{"compound": "Co4Fe3Ge", "space_group": "P4/mmm", "method": "DFT (r2SCAN)", "normalized volume derivative of the magnetic moment, (V/M)(dM/dV)": 0.37, "bulk modulus B [GPa]": 200}